First-principles data

crystal, space group, system, theory, remark, result
zinc-blende magnesium selenide, -, under biaxial strain of +3% in the (001) plane, PBEsol, -, cell volume per atom 26.5 Å^3/atom
Zn2MgSb2, P-3m1, -, MS2, -, "near-Fermi-level density of states (DOS, window half-width ≈ 0.2 eV) 0.177 states/eV per atom"
V4N, Cmmm, -, PET-OMat-S (machine-learned potential), -, lowest ω_opt(Γ) (< 0 if imaginary) 106.0 cm⁻¹
PtPdH6, R-3, under biaxial strain of -1.6% in the (10-10) plane, SevenNet-l3i5 (machine-learned potential), without LO-TO splitting, maximum zone-center phonon frequency (no LO-TO splitting) 1580 cm⁻¹
IrRuMgGe, F-43m, -, r2SCAN, -, cell volume per atom 13.9 Å^3/atom
AgCuSrGeS3Se, P1, -, DD-r2SCANH, -, calculated lowest direct band-gap energy E_dir 1.518 eV
TiW3, P4/mmm, -, AM05+SOC, -, calculated energy band gap 0.00 eV
BiRb3Se4, I-43m, -, PBEsol, -, hole effective mass (harmonic mean over directions) 1.605 m_0; stiffness matrix element C11 28.75 GPa; stiffness matrix element C12 5.13 GPa; stiffness matrix element C44 -1.11 GPa
Ga4In2Sb5P, Cm, -, r2SCAN, -, heat of formation -0.22 eV atom⁻¹
GaNiP, F-43m, -, HSEsol, -, "near-Fermi-level density of states (DOS, window half-width ≈ 0.2 eV) 0.213 states/eV per atom; average vF 7.914 10⁵ m/s"
hafnium diselenide, R-3m, under biaxial strain of -1.5% in the (0001) plane, HSE06+D3, -, lattice strain Δd/d0 of the (0001) planes 0.618 %
NbRuAl2, P4/mmm, -, MS0, -, "near-Fermi-level density of states (DOS, window half-width ≈ 0.2 eV) 0.574 states/eV per atom; average vF 4.181 10⁵ m/s"